First-principles data

transition-state theory on ωB97M-V//r²SCAN+rVV10 predicts that the reaction O-H* + MoO2Cl2 → O-MoO2Cl* + HCl at a full inhibitor layer of acetic acid (bound by AcOH + OH* → C2H3O2* + H2O; 0.7 per nm²) on methylated amorphous SiO2 (a model of SiOCH), with 2.8 Si-CH3 and 1.4 OH per nm² (1.45 nm² cell, gas at 10 Pa) (remark: not checked against measurements; one patch of a glass that a learned potential made; the slab may have a lower form; with estimated vibrations) has an Arrhenius activation energy of the reaction from the adsorbed state at 400 °C of 1.19 eV, a log10(k/s⁻¹) from the adsorbed state at 400 °C of 3.7, a log10 of the back-reaction rate constant in s⁻¹ at 400 °C of 7.8 and a base-10 logarithm of the reactive sticking coefficient, 400 °C of -9.4.